[r²SCAN] AlCr₂C [R3̄m, #166]: ρλ figure of merit along the worst transport axis = 93.5 ×10⁻¹⁶ Ω m²
[r²SCAN] Ti2Ta6V [C2/m]: ρλ figure of merit along the worst transport axis = 12.4 ×10⁻¹⁶ Ω m²
[r²SCAN] YTi3Bi4 [Fmmm]: ρλ figure of merit along the worst transport axis = 124 ×10⁻¹⁶ Ω m²
[r²SCAN] Rh₂RuV [P4/mmm, #123]: ρλ figure of merit along the worst transport axis = 7.21 ×10⁻¹⁶ Ω m²